Within harmonic transition-state theory on optB88-vdW//rev-vdW-DF2, the reaction cyclo[CCHCH2CHCHCHCHCH]* → CHCHCHCHCHCH2CHC* on Al-terminated θ-CuAl2(001) (remark: the same calculation in rev-vdW-DF2 missed its lab check on barriers) is found to have a log10(k1/s⁻¹), forward step, T = 200 °C of 1.5, a log10(k1/s⁻¹), forward step, T = 300 °C of 3.6, a log10(k1/s⁻¹), forward step, T = 400 °C of 5.1 and a log₁₀ of the backward rate constant kb (s⁻¹) at 300 °C of -0.5. The initial uptake of HfCl4 after the inhibitor 2,2,6,6-tetramethyl-3,5-heptanedione (enol) (100 Pa; a full layer wherever it stays) on W(110) (clean) vs. a-SiO2 (4.1 OH nm⁻²) (under 10 Pa of precursor) was studied in transition-state theory on rev-vdW-DF2//r2SCAN+rVV10 (no better than guessing on published processes) (remark: this method missed its lab check on sticking probabilities; first steps on ideal surfaces, not a film's selectivity; one patch of a glass that a learned potential made; the limits are for a further step that takes 1 s or no time; the slab has a lower form; this approach missed its lab check on selectivity; uptake on SiO2 is rough; uptake on W(110) is rough), where its lower bound on log10(r_uptake on W(110) / r_uptake on SiO2) at 350 °C equals -8.6 and its upper limit of log10 of the uptake rate on W(110) over that on SiO2 at 350 °C equals -7.4.